First-principles data

[r²SCAN] Ni6Si2B (P-62m): enthalpy of formation = -0.5 eV per atom